Simulation summary

Compound  Symmetry  System  Method  Remark  Result
HfRhSn  P-62m  r2SCAN structure  r2SCAN + Boltzmann transport with a constant relaxation time  this method missed its lab check on Hall coefficients for a constant mean free path; so anisotropic that a polycrystal's value can lie far from the mean; numerically unsure, as it hardly conducts in one direction  295 K ordinary Hall coeff. (low field, B along a, − for electrons, + for holes) 6.05 ×10⁻¹⁰ m³/C; R_H (ordinary, B → 0, B ∥ c, T = 295 K, negative if electron-like) -33.8 ×10⁻¹⁰ m³/C; directional mean of the ordinary Hall coefficient for ω_cτ ≪ 1 at 295 K (R_H < 0 for electrons) -7.22 ×10⁻¹⁰ m³/C
W(110) (clean surface)  -  reaction hexyne → C6H9* + H* (by C-H scission; hexyne = 3-hexyne), 1.13 nm² cell, gas at 10 Pa  transition-state theory on rev-vdW-DF2//r2SCAN+rVV10  this method missed its lab check on sticking probabilities; assumes that the H is carried off  common logarithm of the net per-site reaction rate in s⁻¹ at 150 °C, competition from other reactions ignored 4.5; common logarithm of the net per-site reaction rate in s⁻¹ at 250 °C, competition from other reactions ignored 4.4; common logarithm of the net per-site reaction rate in s⁻¹ at 350 °C, competition from other reactions ignored 4.4; common logarithm of the net per-site reaction rate in s⁻¹ at 450 °C, competition from other reactions ignored 4.3
breakup of the free negative ion CdF⁻ into atomic cadmium and F⁻  -  -  ωB97M-V//ωB97X-D3(BJ)  not checked against measurements  dissociation energy at 0 K 1.37 eV
In in place of one Al atom 5.4 Å below the Al-terminated Al3Ti(110) surface  -  -  rev-vdW-DF2  this method missed its lab check on pure metals  energy change on replacing one aluminum atom with indium drawn from gaseous InH3 less 3/2 H2, the removed atom going to solid aluminum -1.36 eV